Crystal & System & Method & Remark & Transition level above valence band of orthorhombic HfO2 (0/-1) [eV] & Transition level below conduction band of orthorhombic HfO2 (0/-1) [eV] & Transition level above valence band of amorphous SiO2 (0/-1) [eV] & Transition level below conduction band of amorphous SiO2 (0/-1) [eV] & Transition level above valence band of orthorhombic HfO2 (-1/-2) [eV] & Transition level below conduction band of orthorhombic HfO2 (-1/-2) [eV] \\
\hline
an O vacancy near the interface of orthorhombic HfO2(100) on amorphous SiO2 & 4.5 Å into the orthorhombic HfO2 from interface 2, at a site bonded to 3 Hf & HSE & one site in one model; a metastable level; this method missed its lab check & 5.34 & 0.69 & 5.74 & 1.73 & 5.33 & 0.70 \\